DFT results

With r²SCAN+rVV10, we obtain for GaN(10$\bar{1}$0) with 4.1 × 10¹⁴ OH cm⁻² replaced by F, starting from one OH per top Ga and one H per top N (periodic surface cell, 0.99 nm² in area) (remark: from a provisional projection) a baseline mean ICOHP per surviving Ga–N back bond, prior to modification, surface Ga that goes on to bond 1 added F of -5.52 eV and a mean ICOHP of the intact Ga–N back bonds after modification, for surface Ga bonded to 1 added F of -5.61 eV.